[MS-PBEl] Sc6Mn3AlGa2C3 in No. 12, under uniaxial strain of -2.4% in the [100] direction: computed band gap = 0.00 eV
[PET-OMat-S (machine-learned potential)] GaAl4P4As in No. 160: formation energy = -0.55 eV/atom